Simulation summary

Formula; System; Method; Remark; Highest temperature of the ALD window (scanned from 50 to 400 °C) [°C]
Rh growth on Rh(100) by thermal ALD with (1,3-cyclohexadiene)(ethylcyclopentadienyl)rhodium followed by HCOOH; doses: 10 Pa for 2 s then 100 Pa for 10 s, with 5 s purges, chd: 1,3-cyclohexadiene; a mean-field microkinetic model on rev-vdW-DF2 (worse than guessing on published processes); "this model missed its lab check; the model has no sink for the precursor's carbon, so any that stays limits growth; no sign that the precursor is stable; rests on which adsorbates are assumed to crowd each other; the precursor may go on decomposing, so the real window may end far lower; the film may be impure"; 400